First-principles data

When the Ga_Al–Li_Al center in wurtzite AlN (charge -1, spin 1/2, about Cs symmetry, nucleus: N with 3 Al at 1.88 to 1.89 Å and 1 Ga at 1.97 Å, 2.97 Å from the atom with the most spin) is calculated with PBEsol on HSE06 geometries, the isotropic hyperfine parameter A_iso of ¹⁴N is 2.50 MHz, the ¹⁴N anisotropic hyperfine constant b (A∥ = a + 2b) is 2.60 MHz, the e²Qq/h (¹⁴N) is 1.17 MHz and the net spin within the atom's Voronoi cell is 0.049 electrons.